DFT results

Q: What does PBEsol on rescaled r2SCAN geometries give for Hᵢ in Ti (P6₃/mmc) (lowest-energy site, H referenced to gas-phase H₂)?
A: The solution energy without ZPE correction is -0.59 eV and the energy of solution corrected for zero-point vibrations using r2SCAN frequencies is -0.55 eV.

Task: estimate the DD-PBE0 on r2SCAN geometries result for interstitial Al in a-SiCN:H with 21 at.% H (for q = 0, averaged over cells with only the lowest-energy site of each counted) (remark: not checked against measurements; the glass is a bond-switching model; the guest binds to a flaw of the glass in some cells; an electronic state is unsure).
Answer: solution energy (atomic Al reference) -5.50 eV

Task: estimate the r²SCAN result for Ni_N in TaN (P-6m2) (chemical potentials bounded by the elemental phases or spontaneous vacancy formation, competing compounds not considered) (remark: not checked against measurements; may not be converged with the cell's size).
Answer: defect formation energy of dissolved Ni, Ta-rich chemical potentials, bulk Ni reference 5.47 eV and defect formation energy of dissolved Ni, N-rich chemical potentials, bulk Ni reference 8.13 eV

Q: What does PBE0-D3(BJ) on r2SCAN+rVV10 geometries give for one Ne atom in non-crystalline HfO₂ (site of lowest insertion energy in one supercell, nearest atom of the unperturbed glass 2.54 Å from its center, tightest contact Ne–O 2.60 Å) (remark: not checked against measurements; a learned potential made the glass)?
A: The E_sol (vs. free gas, < 0 if bound) is 0.21 eV.

Task: estimate the PBEsol on r2SCAN geometries result for an extra Ca atom in amorphous SiOₓ with x = 1.5 (charge +1, Fermi level at mid-gap, mean over cells' lowest sites) (remark: not checked against measurements; the glass is a bond-switching model; the glass settled further in some cells).
Answer: solution energy referenced to bulk Ca -0.40 eV and solution energy (atomic Ca reference) -2.50 eV

Task: estimate the r2SCAN+rVV10 result for one Ar atom in amorphous Si2N2O (at one cell's lowest site, centred 2.42 Å from the nearest atom of the undisturbed glass, closest contact Ar to O 2.61 Å) (remark: not checked against measurements; a learned potential made the glass).
Answer: E_sol (vs. free gas, < 0 if bound) 0.84 eV and zero-point correction to the dissolution energy 0.03 eV

Task: estimate the r²SCAN result for germanium interstitial in amorphous Ta₂N (atom relaxed after insertion at the largest voids, unweighted mean over sites) (remark: not checked against measurements; a learned potential made the glass; the glass settled further at some sites).
Answer: solution energy referenced to bulk Ge -0.34 eV

Task: estimate the r2SCAN on r2SCAN+rVV10 geometries result for one Xe atom in PSG with a cation fraction P/(P + Si) of 1/9 (model Si₃₂P₄O₇₄) (site of lowest insertion energy in one supercell, nearest atom of the unperturbed glass 3.23 Å from its center, tightest contact Xe–O 3.30 Å) (remark: not checked against measurements; the glass is a bond-switching model).
Answer: E_sol (vs. free gas, < 0 if bound) 0.09 eV

Q: What does DD-PBE0 on r2SCAN geometries give for one Ca atom inserted into an a-C:H network containing 36% hydrogen (q = +1 e, Fermi level in mid-gap, arithmetic mean over the global-minimum sites of the cells) (remark: not checked against measurements; the glass is a bond-switching model; the glass settled further in some cells; charge or spin leaves the guest in some cells)?
A: The solution energy (atomic Ca reference) is -1.15 eV.

Task: estimate the PBEsol on r2SCAN geometries result for Cu_N in V₂N (P-31m) (most favorable crystallographically distinct site, rich conditions limited only by the pure elements or spontaneous vacancies, no other intermetallics or compounds included) (remark: not checked against measurements).
Answer: defect formation energy of dissolved Cu, V-rich chemical potentials, bulk Cu reference 3.73 eV and defect formation energy of dissolved Cu, N-rich chemical potentials, bulk Cu reference 7.11 eV

Task: estimate the PBEsol on rescaled r2SCAN geometries result for the S–vacancy complex in Mo (Im-3m) (S coordinated by 13 Mo, vacancy formation energy included, S from H₂S releasing H₂) (remark: not checked against measurements).
Answer: solution energy without ZPE correction 1.00 eV and energy of solution corrected for zero-point vibrations using r2SCAN frequencies 0.89 eV

Q: What does RPBE on r2SCAN geometries give for Co_Nb in NbN (P-6m2) (remark: not checked against measurements)?
A: The Co impurity formation energy, referenced to bulk Co and bulk Nb is 3.24 eV.

Task: estimate the RPBE on r2SCAN geometries result for Al_Ta in Ta₄N₃ (I4/mmm) (ordered alloy, lowest-energy inequivalent site, rich limits from the pure elements or spontaneous vacancy formation, competing phases ignored) (remark: not checked against measurements).
Answer: defect formation energy of dissolved Al, Ta-rich chemical potentials, bulk Al reference 0.47 eV and defect formation energy of dissolved Al, N-rich chemical potentials, bulk Al reference 0.39 eV

Task: estimate the PBE0-D3(BJ) on r2SCAN+rVV10 geometries result for one CH4 molecule in porous organosilicate glass (SiCOH) with two methyl groups to three Si (modelled as Si27C18O45H54) (at one cell's lowest site, centred 2.91 Å from the nearest atom of the undisturbed glass, closest contact H to H 2.51 Å) (remark: not checked against measurements; the glass is a bond-switching model).
Answer: E_sol (vs. free gas, < 0 if bound) -0.25 eV

Task: estimate the r2SCAN+rVV10 result for one Cl2 molecule in low-k organosilicate glass (SiCOH) with a 1:3 CH3:Si ratio (Si₃₀C₁₀O₅₅H₃₀ supercell) (site of lowest insertion energy in one supercell, nearest atom of the unperturbed glass 2.51 Å from its center, tightest contact Cl–H 2.92 Å) (remark: not checked against measurements; the glass is a bond-switching model).
Answer: E_sol (vs. free gas, < 0 if bound) -0.54 eV and zero-point correction to the dissolution energy 0.02 eV

Q: What does r²SCAN give for Oᵢ in NbAl₃ (I4/mmm) (energetically preferred site, O with 5 Al and 1 Nb neighbors, H₂O as the O source, H₂ released) (remark: not checked against measurements)?
A: The solution energy without ZPE correction is 0.92 eV and the solution energy E_sol including zero-point energy is 0.67 eV.